DFT results

DFT-HSE06 gives monoclinic MgSb$_{4}$O$_{11}$ (C2) a calculated band gap of 2.2 eV. DFT-HSE06 predicts that rhombohedral NaMo$_{3}$Tc$_{3}$Te$_{3}$Se$_{5}$ (R3) has a calculated band gap of 1.5 eV.